Simulation summary

crystal; case; functional; remark; net Bader charge of the tungsten atom in the ground state [e]; Q_Bader of W (final state, incl. core-hole charge) [e]
adsorbate-free W (110) facet; "surface W atom (bonded to 10 W, and to Ru of the adsorbate; 0.1 Å above the adsorbate-free surface's top heavy atom) beside the adsorbed product of the step Ru(dmbd)(CO)3 → Ru(dmbd)(CO)2* + CO* (dmbd = 2,3-dimethylbutadiene), adsorbed at an areal density of 0.88/nm²"; r2SCAN on r2SCAN+rVV10 geometries; the product may have lower forms; 0.13; -0.47